Simulation summary

## zinc-blende Si₀.₅Ge₀.₅, B at an interstitial site (Bᵢ), an ordered alloy, charge 0, spin 1/2, about Cs symmetry, nucleus: Si with 4 Ge at 2.40 to 2.46 Å, 5.85 Å from the atom with the most spin
PBEsol on HSE06 geometries results
remark: this charge is never the stable one
Voronoi spin population of the atom: 0.038 electrons